Computed values

According to r2SCAN+rVV10, Cu3AgPO2 [P1] has a theoretical density of 6.74 g cm⁻³, a decomposition energy ΔE_d (compound minus competing phases) of 112 meV per atom, an atomisation energy per atom of 4.31 eV per atom and an electronic DOS g(E_F) of 0.18 per eV per atom.

According to r2SCAN+U, ordered Mg0.5Cd0.5SeO3 [R3, rhombohedral] (no spin) has a volume of 13 Å^3/atom.